Simulation summary

Crystal  Space group  Case  Theory  Remark  Result
Cd$_{2}$SiO$_{4}$  I4/mmm  on the lattice of Sr2SiO4  r²SCAN  -  mean distance to the nearest neighbour 2.027 Å; mean distance from the Cd site to its 9 nearest neighbours 2.588 Å
MoRuCu  I4mm  on the lattice of TaRuCu  r²SCAN  -  mean distance to the nearest neighbour 2.657 Å; mean distance from the Mo site to its 10 nearest neighbours 2.689 Å
SrRu2S4O2  C2  +2% biaxial strain in the (001) plane, other dimensions held  r²SCAN  -  mean distance to the nearest neighbour 2.175 Å; shortest distance from Sr to its first shell of neighbours 2.503 Å; longest distance from Sr to its first shell of neighbours 2.503 Å
RbLiGeF$_{6}$  P312  +3.6% shear strain between [0001] and [1-100]  r²SCAN  -  mean distance to the nearest neighbour 1.933 Å; shortest distance from Li to its first shell of neighbours 2.026 Å; longest distance from Li to its first shell of neighbours 2.035 Å
InGaBi$_{2}$S$_{2}$  Cm  +3.38% shear strain between [001] and [010]  r2SCAN+D3(BJ)  -  mean distance to the nearest neighbour 2.541 Å; shortest distance from Ga to its first shell of neighbours 2.365 Å; longest distance from Ga to its first shell of neighbours 2.694 Å
ZrO$_{2}$  P4$_{2}$/nmc  +1.5% shear strain between [100] and [001]  r²SCAN  -  mean distance to the nearest neighbour 2.072 Å; shortest distance from Zr to its first shell of neighbours 2.071 Å; longest distance from Zr to its first shell of neighbours 2.076 Å
Na$_{2}$BaSiTe$_{4}$  I-42m  on the lattice of Na2BaSiSe4  r²SCAN  -  mean distance to the nearest neighbour 2.656 Å; mean distance from the Te site to its first shell of neighbours 2.451 Å
PNO  Cc  +3% biaxial strain in the (001) plane, other dimensions held  r²SCAN  -  mean distance to the nearest neighbour 1.570 Å; shortest distance from N to its first shell of neighbours 1.554 Å; longest distance from N to its first shell of neighbours 1.556 Å
La$_{2}$PdCuGe$_{2}$  P-6m2  +2.4% uniaxial strain along [1-100], other dimensions held  r²SCAN  -  mean distance to the nearest neighbour 2.761 Å; shortest distance from La to its first shell of neighbours 3.260 Å; longest distance from La to its first shell of neighbours 3.327 Å
GeO$_{2}$  Pna2$_{1}$  -1% uniaxial strain along [100]  r²SCAN  doubtful: two programs disagree under PBEsol  mean distance to the nearest neighbour 1.741 Å; shortest distance from O to its first shell of neighbours 1.741 Å; longest distance from O to its first shell of neighbours 1.749 Å
TiAl  P4/mmm  on the lattice of MnAl  GGA-PBEsol  -  mean distance to the nearest neighbour 2.524 Å; mean distance from the Ti site to its 14 nearest neighbours 2.691 Å
ZnPbSn$_{2}$P$_{3}$Sb  P1  +1% biaxial strain in the (100) plane, other dimensions held  r²SCAN  -  mean distance to the nearest neighbour 2.552 Å; shortest distance from Pb to its first shell of neighbours 2.847 Å; longest distance from Pb to its first shell of neighbours 2.987 Å